Simulation summary

isolated Al adatom on strained W(110) (in-plane ε_xx = ε_yy = −1.5%) / r²SCAN+rVV10 / nearest-neighbor W distance at the saddle point of the minimum-barrier hop 2.56 Å / height h at the TS of the most favorable hop, above the top atom of the clean surface 2.12 Å / Bader charge at the saddle point of the lowest-barrier hop 0.78 e / absolute value of the Hirshfeld-projected spin moment on the adatom, easiest-hop TS 0.00 μ_B
single Ru adatom at an A step (with a square microfacet), with W in every third site of its edge, of Ru(0001) / PBEsol (remark: the added element's arrangement is assumed) / distance to the nearest W atom at the step's foot 2.49 Å / QTAIM charge at the foot of the step -0.16 e / size of the Hirshfeld local spin moment at the step foot 0.00 μ_B
single Pd atom adsorbed on the bare (001) surface of W2N in the tetragonal β-Mo2N structure / rev-vdW-DF2 (remark: the surface is metastable, as it has a lower form) / shortest interatomic distance to W at the equilibrium adsorption site (lowest in energy) 2.73 Å / height above the topmost atom of the clean surface at the most stable adsorption site 1.53 Å / Bader charge in the most favourable adsorption site -0.53 e / adatom local spin magnetic moment, magnitude, by Hirshfeld analysis at the energetically most favorable site 0.00 μ_B